{"formula": "BN", "case": "sheet, +2% biaxial strain in its plane", "xc": "DFT-PBEsol", "conduction band minimum below the vacuum level [eV]": 1.5}
{"formula": "MnBi2S4 (manganese bismuth sulfide)", "case": "atomically thin sheet", "xc": "DFT-PBEsol", "conduction band minimum below the vacuum level [eV]": 4.7}